First-principles data

Formula & Space group & Theory & Smallest first-neighbour distance of zirconium [angstrom] & Longest center-to-vertex distance in the Zr coordination polyhedron [angstrom] \\
\hline
Ba$_2$YZrO$_6$ (barium yttrium zirconium oxide) & C2/m & r2SCAN & 2.097 & 2.100 \\
ZrScRh$_{10}$ intermetallic & C2/m & r2SCAN & 2.728 & 2.801 \\